Calculated properties

r²SCAN gives tetragonal O2 Zr1 (P4₂/nmc) an electron effective mass of 0.89 m_e.
r²SCAN+rVV10 gives Tl2SmP2S7 (C2/c) an electron effective mass of 1.20 m_e.
r²SCAN gives orthorhombic Al2 Ge1 Se4 (Cccm) an electron effective mass of 0.51 m_e.
r²SCAN+rVV10 predicts that triclinic In2 S3 Si1 (P1̄) has an electron effective mass of 0.52 m_e.
r²SCAN predicts that tetragonal Cu1 F6 Fr2 (I4/mmm) has an electron effective mass of 14.00 m_e.
r²SCAN+U predicts that rhombohedral Co1 Ge1 In2 O6 (R3) has an electron effective mass of 0.25 m_e.
HSE06 predicts that hexagonal perovskite Ba₃NiIr₂O₉ has an electron effective mass of 5.90 m_e.
r²SCAN+U predicts that MgCrSi2O6 (C2/c) has an electron effective mass of 4.60 m_e.
r²SCAN gives monoclinic Ac1 K3 O6 Pr2 (C2/m) an electron effective mass of 0.74 m_e.
HSE06 predicts that monoclinic Mg1 O8 V4 (Cm) has an electron effective mass of 2.50 m_e.
r²SCAN gives orthorhombic Ba2 Ga1 O5 Sc1 (Imma) an electron effective mass of 0.59 m_e.
r²SCAN+rVV10 gives triclinic C₇H₇Cl₂NO₂S (P1̄) an electron effective mass of 2.00 m_e.